Simulation summary

Pt in an interstitial position (Pt_i) in β-Si3N4 (spin-polarized, total moment 1 μB at charge state +1 and 0 μB at charge state 0) was studied in DD-r2SCAN (remark: such values missed their lab check), where its vertical emission energy if radiative (electron capture at charge +1) equals 3.02 eV, its vertical photoionization energy (electron release from charge 0) equals 5.58 eV, its vertical emission energy if radiative (hole capture at charge 0) equals 1.37 eV and its vertical photoionization energy (hole release from charge +1) equals 3.93 eV. Within scalar-relativistic MP2, an isolated neutral Ca–As atom pair (lowest electronic state found, classical scattering, repulsive part of the potential, vs. center-of-mass energy) (remark: not checked against measurements) is found to have a momentum-transfer cross section (at 100 eV) of 3.93 Å², a momentum-transfer cross section (at 300 eV) of 2.31 Å², a momentum-transfer cross section (at 1000 eV) of 1.12 Å² and a momentum-transfer cross section (at 3000 eV) of 0.557 Å².